Calculated properties

clean Si(001)-2×1, with its top layer of Sb, reaction Al (adatom) + Sb (top layer) → Al (top layer) + Sb (adatom) (incorporation of an adatom), slab area 2.36 nm² per cell by r2SCAN+rVV10 => change in the cell's outward dipole (with Al in the top layer, and the Sb atom that it displaced as an adatom nearby, from the slab with Al as an adatom) -0.04 e Å
α-cristobalite SiO<sub>2</sub>(101) surface with 4.9 single silanols/nm², etch step (*O)3Zr(OH) + HF(g) + H2O(g) → (*O)3ZrF + H2O(g) + H2O(g) (HF replacing OH, with H2O as the proton's relay; Zr in place of the reacting Si atom), supercell cross-section 1.63 nm² by r2SCAN+rVV10 (remark: the saddle covers only a later part of the step; the saddle may be that of another motion) => outward dipole moment of the cell at the TS relative to the unreacted surface 0.17 e Å
Cl-terminated Si(001)-(2×1), reaction BH3(g) + Cl* → BH2* + HCl(g) (exchange with a surface group; the two bonds swap partners) at a surface Si atom, slab area 2.36 nm² per cell by r2SCAN+rVV10 => outward dipole moment of the cell at the transition state relative to the unreacted surface 0.07 e Å, TS partial charge on the reacting Si atom (Hirshfeld partitioning) 0.07 e, TS partial charge on the reacting Cl atom (Hirshfeld partitioning) -0.18 e, TS partial charge on the reacting B atom (Hirshfeld partitioning) -0.03 e, TS partial charge on the reacting H atom (Hirshfeld partitioning) 0.02 e, net change over the step in the simulation cell's out-of-plane dipole (positive outwards, initial surface to final surface, any gas-phase product removed) 0.06 e Å
pristine In<sub>0.5</sub>Ga<sub>0.5</sub>As(110), etch step HF(g) → F (on 1 In) + H (on 1 As) (HF splitting its H-F bond, starting over In and As), supercell cross-section 1.46 nm² by r2SCAN+rVV10 (remark: the alloy is an ordered stand-in) => outward dipole moment of the cell at the TS relative to the unreacted surface -0.10 e Å, Δμ<sub>z</sub> per cell (surface with adsorbed products − initial surface, z pointing out of the surface) -0.18 e Å
4H-SiC(0001) with hydrogen surface termination, neutral As atom on Si's site, slab area 0.98 nm² per cell by r2SCAN+rVV10 (remark: a state is metallic, and so sensitive to the k-mesh) => change in the cell's outward dipole (with As in the top atomic layer, from the slab with As in the fifth atomic layer) 0.17 e Å, change in the cell's outward dipole (with As in the third atomic layer, from the slab with As in the fifth atomic layer) 0.07 e Å
β-Si3N4(0001) with 6.0 NH2 and 6.0 NH per nm², etch step (*N)2(*NH)Zr(NH2) + HF(g) → (*N)2(*NH)ZrF + NH3(g) (HF replacing NH2; Zr in place of the reacting Si atom; the site also has a dative bond to *NH), 1.50 nm² cell by r2SCAN+rVV10 => change in perpendicular dipole moment per cell from the starting surface to the end of the step (positive towards the vacuum, any evolved gas removed) -0.22 e Å
slab of Si<sub>0.5</sub>Ge<sub>0.5</sub>(100) with OH and H bonded to the Si and Ge atoms of each dimer, respectively, on alternating sides of the row, etch step (*Ge)(*GeH)(*Si)Si(OH) + H2O(g) + H2O(g) → (*Ge)(*GeH)Si(OH)2 + *SiH + H2O(g) (H2O breaking the Si-Si back bond, with a second H2O as the proton's relay), target Si bound before the step to O at 1.66 Å, another Si at 2.36 Å and two Ge neighbours at 2.40 and 2.47 Å, 2.36 Å bond severed, in-plane cell area 1.22 nm² by r2SCAN+rVV10 (remark: one random arrangement of the alloy) => outward dipole moment of the cell at the TS relative to the unreacted surface 0.40 e Å, change in perpendicular dipole moment per cell from the starting surface to the end of the step (positive towards the vacuum, any evolved gas removed) 0.11 e Å
Ge(100)-(2×1), with one H on each dimer atom, etch step (*Ge)2(*GeH)GeH + HF(g) + H2O(g) → (*Ge)2GeHF + *GeH2 + H2O(g) (HF breaking the Ge-Ge dimer bond, with H2O as the proton's relay), 1.28 nm² cell by r2SCAN+rVV10 => outward dipole moment of the cell at the TS relative to the unreacted surface 0.15 e Å, Hirshfeld charge at the saddle point on the F atom taking part in the reaction -0.15 e, Hirshfeld charge at the saddle point on the O atom taking part in the reaction -0.13 e, change in perpendicular dipole moment per cell from the starting surface to the end of the step (positive towards the vacuum, any evolved gas removed) -0.17 e Å
H-covered AlN(000-1), reaction GaH(g) → GaH* (adsorption of a growth species), H on three top atoms in four, 1.00 nm² cell by r2SCAN+rVV10 => change in the cell's outward dipole (with the molecule adsorbed, from the slab before adsorption) -0.65 e Å
clean InP(110), reaction H2S(g) → SH* + H* (dissociative adsorption; SH goes to the In atom and H to the P atom) at two top atoms that surface each other across a trough (bare In and bare P), 1.47 nm² cell by r2SCAN+rVV10 => outward dipole moment of the cell at the transition state relative to the unreacted surface -0.05 e Å, change in the cell's outward dipole (with the products adsorbed, from the surface before the step) -0.23 e Å
fluorinated β-Ga2O3(010), with 2.9 terminal F and 8.7 bridging F per nm², etch step HBr(g) → Br (on 1 Ga) + H (on 1 O) (HBr splitting its H-Br bond, starting over Ga and O), supercell cross-section 1.37 nm² by r2SCAN+rVV10 (remark: the surface is metastable, as it has a lower form) => Δμ<sub>z</sub> per cell (surface with adsorbed products − initial surface, z pointing out of the surface) 0.00 e Å
H-covered AlN(0001), neutral In atom on Al's site, H on three top atoms in four, 1.00 nm² cell by r2SCAN+rVV10 (remark: includes a rearrangement of the surface) => change in the cell's outward dipole (with In in the top atomic layer (a covered site), from the slab with In in the fifth atomic layer) 0.16 e Å, change in the cell's outward dipole (with In in the top atomic layer (a threefold site), from the slab with In in the fifth atomic layer) 0.18 e Å, change in the cell's outward dipole (with In in the third atomic layer, from the slab with In in the fifth atomic layer) 0.13 e Å
H-terminated 4H-SiC(0001) (one H per surface Si atom), etch step (*C)3SiH + OH(g) → (*C)3Si• + H2O(g) (OH• taking H), supercell cross-section 0.98 nm² by r2SCAN+rVV10 (remark: on the hexagonally stacked one of this polytype's two terraces) => change in perpendicular dipole moment per cell from the starting surface to the end of the step (positive towards the vacuum, any evolved gas removed) -0.01 e Å
bare monoclinic ZrO2(-111), etch step CH2F2(g) → CH2F (on 1 O) + F (on 1 Zr) (CH2F2 breaking its C-F bond), 1.33 nm² cell by r2SCAN+rVV10 => Δμ<sub>z</sub> per cell (surface with adsorbed products − initial surface, z pointing out of the surface) -0.16 e Å
pristine GaN(10-10), etch step *NH2 + *NH → *N + NH3(g) (NH3 forming from NH2 and a neighbouring NH; once the site has reacted with 3 HCl), supercell cross-section 0.99 nm² by r2SCAN+rVV10 => outward dipole moment of the cell at the TS relative to the unreacted surface -0.12 e Å, vacuum-referenced energy of the slab's highest occupied state after reaction and desorption of any volatile product -7.30 eV, lowest unoccupied eigenvalue of the reacted slab, referenced to the vacuum level, with no gas-phase products present -5.56 eV, change in perpendicular dipole moment per cell from the starting surface to the end of the step (positive towards the vacuum, any evolved gas removed) -0.27 e Å
clean GaP(001)-2×4 with mixed dimers, reaction P2(g) → P2* (adsorption of a growth species), slab area 2.36 nm² per cell by r2SCAN+rVV10 (remark: a bond of the slab itself opens) => change in the cell's outward dipole (with the molecule adsorbed, from the slab before adsorption) -0.33 e Å